DFT results

With PBEsol+D3(BJ), we obtain for triclinic C$_{18}$H$_{14}$O$_{2}$S$_{2}$ (P-1) (remark: doubtful) a direction-averaged hole mass m$_{h}$ (harmonic mean) of 1.549 m_0.

With DFT-PBEsol, we obtain for tetragonal MnCs$_{2}$F$_{4}$ (I4/mmm) (remark: not the ground state) a direction-averaged hole mass m$_{h}$ (harmonic mean) of 1.233 m_0, a Hill-averaged shear modulus G$_{H}$ of 14.34 GPa, a Hill-averaged Young's modulus of 37.87 GPa, an elastic stiffness constant C$_{11}$ of 62.17 GPa, an elastic stiffness constant C$_{12}$ of 24.65 GPa and an elastic stiffness constant C$_{13}$ of 22.62 GPa.

Calculations on BrI (Cmcm) (-2% biaxial strain in the (001) plane) with rev-vdW-DF2 (remark: doubtful: it relaxed to a cell whose proportions differ from the given one's by over 8%) yield a direction-averaged hole mass m$_{h}$ (harmonic mean) of 2.158 m_0, a strain energy of 1.740 meV per atom and a mean in-plane stress (negative in compression) of -0.316 GPa.

Calculations on monoclinic C$_{4}$H$_{2}$N$_{4}$S$_{4}$ (C2/c) (at a pressure of 1.5 GPa) with r2SCAN+D3(BJ)-ATM (remark: doubtful) yield a direction-averaged hole mass m$_{h}$ (harmonic mean) of 2.712 m_0.

With OFR2, we obtain for tetragonal LaGeTaO$_{6}$ (P4$_{2}$nm) a direction-averaged hole mass m$_{h}$ (harmonic mean) of 4.285 m_0.

When unstrained MnS (α, Fm-3m) is measured, the ordered moment is 5 μB (for Mn, 4.2 K). With DFT-PBEsol, we obtain for rhombohedral MnS (R-3m) (keeping the MnSe lattice) a direction-averaged hole mass m$_{h}$ (harmonic mean) of 0.324 m_0 and a maximum local spin moment of 4.238 μB.

Calculations on Hf2FePtSb2 (I-42d) (-1.2% biaxial strain in the (001) plane) with AK13 yield a direction-averaged hole mass m$_{h}$ (harmonic mean) of 1.275 m_0.

Calculations on HfGeN2O (Cc) (-1% biaxial strain in the (001) plane) with hybrid DFT (HSE06) (remark: doubtful) yield a direction-averaged hole mass m$_{h}$ (harmonic mean) of 2.805 m_0.

With DFT (r2SCAN), we obtain for tetragonal CoSr$_{2}$H$_{5}$ (I4mm) a direction-averaged hole mass m$_{h}$ (harmonic mean) of 1.772 m_0, a Hill-averaged shear modulus G$_{H}$ of 32.12 GPa, a Hill-averaged Young's modulus of 78.43 GPa, an elastic stiffness constant C$_{11}$ of 84.00 GPa and an elastic stiffness constant C$_{12}$ of 34.62 GPa.

With DFT (r2SCAN), we obtain for MgK2SiTeSe3 (Cm) (on the lattice of MgTl2SiTeSe3) (remark: doubtful) a direction-averaged hole mass m$_{h}$ (harmonic mean) of 0.799 m_0.

Calculations on CaB2S4 (Cccm) with LAK (remark: doubtful) yield a direction-averaged hole mass m$_{h}$ (harmonic mean) of 0.674 m_0.

Calculations on monoclinic C$_{6}$H$_{10}$F$_{6}$N$_{2}$Si (P2/c) with r2SCAN+D3(BJ) (remark: doubtful) yield a direction-averaged hole mass m$_{h}$ (harmonic mean) of 5.561 m_0.

Calculations on triclinic C$_{4}$H$_{6}$N$_{4}$O$_{3}$S$_{2}$ (P-1) with HSE06+D3(BJ) (remark: doubtful) yield a direction-averaged hole mass m$_{h}$ (harmonic mean) of 6.925 m_0.

With TASK, we obtain for tetragonal NbCs$_{3}$O$_{8}$ (I-42m) (remark: doubtful) a direction-averaged hole mass m$_{h}$ (harmonic mean) of 5.637 m_0.

With DFT-PBEsol, we obtain for rhombohedral Ga$_{2}$CdSiO$_{6}$ (R3) (remark: doubtful) a direction-averaged hole mass m$_{h}$ (harmonic mean) of 2.082 m_0.

Calculations on BaSiSb2O8 (C2/m) with mBJ (remark: doubtful) yield a direction-averaged hole mass m$_{h}$ (harmonic mean) of 3.089 m_0.

With WC, we obtain for Pb2Hg2SeTe3 (P-4m2) a direction-averaged hole mass m$_{h}$ (harmonic mean) of 0.399 m_0.

Calculations on monoclinic C$_{7}$H$_{8}$N$_{4}$S (P2$_{1}$) with rVV10 (remark: doubtful: the cell isn't fully relaxed) yield a direction-averaged hole mass m$_{h}$ (harmonic mean) of 3.696 m_0.

Calculations on BaScAgSe3 (P21/m) (+1.6% biaxial strain in the (001) plane, other dimensions held) with DFT-PBEsol yield a direction-averaged hole mass m$_{h}$ (harmonic mean) of 0.440 m_0, a strain energy of 4.008 meV per atom and a mean in-plane stress (negative in compression) of 1.635 GPa.

Calculations on alpha-N (Pa-3) (-3.6% uniaxial strain along [110], other dimensions held) with r2SCAN+D3(BJ) (remark: doubtful) yield a direction-averaged hole mass m$_{h}$ (harmonic mean) of 6.968 m_0.

With DFT-PBEsol, we obtain for monoclinic InSc$_{5}$N$_{6}$ (P2/m) a direction-averaged hole mass m$_{h}$ (harmonic mean) of 0.418 m_0.

With PBEsol+D3, we obtain for triclinic S (P-1) (at a pressure of 1.5 GPa) a direction-averaged hole mass m$_{h}$ (harmonic mean) of 2.245 m_0.

With DFT-PBEsol, we obtain for monoclinic Zn$_{3}$Hg$_{2}$MgSe$_{6}$ (Cm) (remark: doubtful: the gap is so narrow that the bands may be inverted) a direction-averaged hole mass m$_{h}$ (harmonic mean) of 0.122 m_0.

With rVV10, we obtain for monoclinic C$_{2}$F$_{6}$Zn (P2$_{1}$/c) (at a pressure of 2 GPa) (remark: doubtful) a direction-averaged hole mass m$_{h}$ (harmonic mean) of 3.310 m_0.